First-principles data

HSE run on ScZrAl in P4/nmm finished: volume = 21.0 Å^3/atom
r2SCAN+D3(BJ)-ATM run on RbAuTeSe2 in C2/c finished: volume = 31.7 Å^3/atom
GGA-PBEsol run on orthorhombic Pb4CaS5 in #71 finished: lowest q = 0 optical phonon frequency ν_opt (minus sign if imaginary) = 42.83 cm⁻¹, lattice thermal conductivity at 300 K, averaged over x, y and z = 1.902 W/(m·K), mean phonon thermal conductivity κ_ph at 300 K, excluding phonon-isotope scattering = 1.905 W/(m·K)
r²SCAN run on NaLiZnSe2 in P3m1 finished: lattice thermal conductivity at 300 K, averaged over x, y and z = 2.768 W/(m·K), basal-plane (⊥ c) lattice thermal conductivity at T = 300 K = 3.465 W/(m·K), lattice thermal conductivity in the c direction at 300 K = 1.373 W/(m·K), mean phonon thermal conductivity κ_ph at 300 K, excluding phonon-isotope scattering = 2.820 W/(m·K)
r2SCAN+D3(BJ) run on monoclinic ordered GaI1.5Br0.5 in #5 (remark: doubtful: it relaxed to a cell whose proportions differ from the given one's by over 8%) finished: electron effective mass m* = 0.38 m_0
PET-OMat-S (machine-learned potential) run on rhombohedral Ga3In2NAs4 in #160 finished: volume = 23.2 Å^3/atom
GGA-PBEsol run on CsK2Tl2H5 in C2/m finished: formation energy per atom = 0.05 eV atom⁻¹
optB88-vdW run on monoclinic ordered In0.5Ga0.5Sb in #8 (remark: doubtful: it includes the strain energy of another functional's geometry) finished: formation energy per atom = -0.09 eV atom⁻¹